ωB97M-V/SMD//B3LYP-D4 run on the aqueous cleavage of the Zn-O bond of Zn(OH)(H2O)2-OZn(OH)(H2O)2 (a cluster model of an oxide of In, Ga, Zn or Sn, such as IGZO or ITO) by F⁻, 3 further explicit waters, etchant at 1 mol/L, a path on which the metal first binds the new group (remark: this method missed its lab check; the metal has fewer neighbors than in many solids, so may react far more easily than its film; the metal may hold too few waters; ωB97M-V's barriers on metals are below measured ones; forms with a further bridge, which can be much lower, were left out) finished: effective activation Gibbs energy at 25 °C (maximum rise above the lowest preceding minimum, reactants included) = 30.8 kJ/mol, base-10 logarithm of the per-bond Eyring rate in s⁻¹ at 25 °C and an etchant concentration of 1 mol L⁻¹ = 7.4
LC-ωPBE-D3(BJ)/SMD//B3LYP-D4 run on the aqueous oxidation of the Si-H bond of SiH2F-H by H2O2, 3 further explicit waters, etchant at 1 mol/L, multistep oxidation (remark: this method missed its lab check) finished: effective activation Gibbs energy at 25 °C (maximum rise above the lowest preceding minimum, reactants included) = 119.6 kJ/mol, base-10 logarithm of the per-bond Eyring rate in s⁻¹ at 25 °C and an etchant concentration of 1 mol L⁻¹ = -8.2
r2SCAN-D4/SMD//B3LYP-D4 run on the aqueous cleavage of the Si-O bond of SiH3-OSiH3 (a cluster model of hydrogen silsesquioxane) by water, 3 further explicit waters, in pure water, associative path (remark: this method missed its lab check) finished: effective activation Gibbs energy at 25 °C (maximum rise above the lowest preceding minimum, reactants included) = 73.2 kJ/mol, base-10 logarithm of the per-bond Eyring rate (s⁻¹) in neat water at 25 °C = 0.0
ωB97M-V/SMD//B3LYP-D4 run on splitting of the Ge-Ge bond by NH₃ under aqueous conditions in the GeH₂(GeH₃)-GeH₃ cluster representing germanium, direct mechanism with no adduct intermediate, 3 additional explicit waters, etchant concentration 1 mol/L (remark: this method missed its lab check; ωB97M-V's barriers for Ge and SiGe are far above those from measured etch rates) finished: effective activation Gibbs energy at 25 °C (maximum rise above the lowest preceding minimum, reactants included) = 154.5 kJ/mol, base-10 logarithm of the per-bond Eyring rate in s⁻¹ at 25 °C and an etchant concentration of 1 mol L⁻¹ = -14.3, log k2 (Eyring, per bond, k2 in M⁻¹ s⁻¹, 25 °C, infinite dilution) = -14.3
r2SCAN-D4/SMD//B3LYP-D4 run on H₃PO₄-assisted Si(NHSiH₃)₃-NH₂ + H2O reaction (aqueous Si–N cleavage, silicon nitride cluster model), associative attack at 1 molar etchant, with 3 more water molecules included explicitly (remark: this method missed its lab check; ωB97M-V's Si-N barriers are far below those from measured etch rates) finished: effective activation Gibbs energy at 25 °C (maximum rise above the lowest preceding minimum, reactants included) = 52.9 kJ/mol, base-10 logarithm of the per-bond Eyring rate in s⁻¹ at 25 °C and an etchant concentration of 1 mol L⁻¹ = 3.5
ωB97M-V/C-PCM//B3LYP-D4 run on the aqueous cleavage of the Si-N bond of Si(NH2)2F-NHSiH3 (a cluster model of silicon nitride) by F⁻, 4 further explicit waters, etchant at 1 mol/L, a second alternative to the lowest path found, associative path (remark: this method missed its lab check; ωB97M-V's Si-N barriers are far below those from measured etch rates) finished: effective activation Gibbs energy at 25 °C (maximum rise above the lowest preceding minimum, reactants included) = 88.3 kJ/mol
ωB97M-V/C-PCM//B3LYP-D4 run on the aqueous cleavage of the Si-O bond of Si(C(CH3)3)(OH)2-OSiH3 (a cluster model of a low-k film or a silane's monolayer) by F⁻, 3 further explicit waters, etchant at 1 mol/L, associative path (remark: this method missed its lab check) finished: effective activation Gibbs energy at 25 °C (maximum rise above the lowest preceding minimum, reactants included) = 80.5 kJ/mol, base-10 logarithm of the per-bond Eyring rate in s⁻¹ at 25 °C and an etchant concentration of 1 mol L⁻¹ = -1.3
LC-ωPBE-D3(BJ)/SMD//B3LYP-D4 run on combined attack of HF and H₃O⁺ on a Si(OH)₃-NHCH₃ cluster representing SiCN with Si–N bond rupture in aqueous medium, associative reaction path, 1 M etchant as a preformed complex, 3 added explicit waters (remark: this method missed its lab check; ωB97M-V's Si-N barriers are far below those from measured etch rates) finished: effective activation Gibbs energy at 25 °C (maximum rise above the lowest preceding minimum, reactants included) = 44.9 kJ/mol, log10 of the pseudo-first-order Eyring rate constant per bond in s⁻¹ at 25 °C and 1 mol/L preassociated etchant = 4.9
r2SCAN-D4/SMD//B3LYP-D4 run on the aqueous cleavage of the Si-N bond of Si(NH2)3-NHSiF3 (a cluster model of silicon nitride) by water, 3 further explicit waters, in pure water, associative path (remark: this method missed its lab check; probably overstates the barrier, as another protonated group would leave first; ωB97M-V's Si-N barriers are far below those from measured etch rates) finished: ΔG‡ at 25 °C (maximum rise in G from the reactants or any prior on- or off-path minimum) = 91.6 kJ/mol, base-10 logarithm of the per-bond Eyring rate (s⁻¹) in neat water at 25 °C = -3.3
LC-ωPBE-D3(BJ)/SMD//B3LYP-D4 run on the aqueous cleavage of the Si-O bond of SiF3-OH by OH⁻, 3 further explicit waters, etchant at 1 mol/L, associative path (remark: this method missed its lab check) finished: effective activation Gibbs energy at 25 °C (maximum rise above the lowest preceding minimum, reactants included) = 61.1 kJ/mol, base-10 logarithm of the per-bond Eyring rate in s⁻¹ at 25 °C and an etchant concentration of 1 mol L⁻¹ = 2.1
r2SCAN-D4/SMD//B3LYP-D4 run on aqueous cleavage of the Si-O bond of Si(OH)2-O in the ring Si(OH)2O(Si(OH)2O)3 (a cluster model of SiO2) by HF, with 3 extra explicit water molecules and 1 M etchant, via an associative route other than the lowest route identified (remark: this method missed its lab check) finished: effective activation Gibbs energy at 25 °C (maximum rise above the lowest preceding minimum, reactants included) = 55.7 kJ/mol
ωB97M-V/SMD//B3LYP-D4 run on reaction in which H₂SO₅ oxidizes the Si-Si bond of the silicon model cluster SiH₂(SiH₃)-SiH₃ in water, one-step oxidation mechanism, with 3 additional explicit waters, etchant as a preformed complex at 1 M (remark: this method missed its lab check) finished: effective activation Gibbs energy at 25 °C (maximum rise above the lowest preceding minimum, reactants included) = 135.1 kJ/mol, log10 of the pseudo-first-order Eyring rate constant per bond in s⁻¹ at 25 °C and 1 mol/L preassociated etchant = -10.9
LC-ωPBE-D3(BJ)/SMD//B3LYP-D4 run on cleavage of the Ge-N bond by aqueous F⁻ in the Ge(OH)₃-NH₂ cluster model of an oxidized Ge nitride surface, associative attack at 1 molar etchant, with 3 more water molecules included explicitly (remark: this method missed its lab check) finished: effective activation Gibbs energy at 25 °C (maximum rise above the lowest preceding minimum, reactants included) = 46.1 kJ/mol, base-10 logarithm of the per-bond Eyring rate in s⁻¹ at 25 °C and an etchant concentration of 1 mol L⁻¹ = 4.7
ωB97M-V/SMD//B3LYP-D4 run on the aqueous cleavage of the Si-Si bond of Si(OH)3-SiH3 (a cluster model of silicon) by F⁻, 4 further explicit waters, etchant at 1 mol/L, associative path (remark: this method missed its lab check) finished: effective activation Gibbs energy at 25 °C (maximum rise above the lowest preceding minimum, reactants included) = 41.1 kJ/mol, base-10 logarithm of the per-bond Eyring rate in s⁻¹ at 25 °C and an etchant concentration of 1 mol L⁻¹ = 5.6, log k2 (Eyring, per bond, k2 in M⁻¹ s⁻¹, 25 °C, infinite dilution) = 5.6
r2SCAN-D4/SMD//B3LYP-D4 run on aqueous oxidation of the Si-Si bond of Si(OH)F-Si on an edge of a ten-atom cage cut from silicon and capped with H, as on a (100) face (a cluster model of silicon) by peracetic acid, explicit solvation by 3 extra waters, 1 molar etchant, oxidation in more than one elementary step (remark: this method missed its lab check) finished: effective activation Gibbs energy at 25 °C (maximum rise above the lowest preceding minimum, reactants included) = 38.2 kJ/mol, base-10 logarithm of the per-bond Eyring rate in s⁻¹ at 25 °C and an etchant concentration of 1 mol L⁻¹ = 6.1
ωB97M-V/C-PCM//B3LYP-D4 run on the aqueous cleavage of the In-N bond of In(OH)2(H2O)-NH2 (a cluster model of InN) by HF, 3 further explicit waters, etchant at 1 mol/L, a path on which the metal first binds the new group (remark: this method missed its lab check; the metal has fewer neighbors than in many solids, so may react far more easily than its film; the metal may hold too few waters; ωB97M-V's barriers on metals are below measured ones) finished: effective activation Gibbs energy at 25 °C (maximum rise above the lowest preceding minimum, reactants included) = 50.5 kJ/mol, base-10 logarithm of the per-bond Eyring rate in s⁻¹ at 25 °C and an etchant concentration of 1 mol L⁻¹ = 3.9